DFT results

Compound  Symmetry  System  Theory  Result
CaPdZn  Pnma  (210) surface  DFT-r2SCAN  WF 3.2 eV
(112)-oriented AgGaSe3Zn surface  #8  -  r2SCAN+rVV10  surface energy per unit area 0.5 J/m²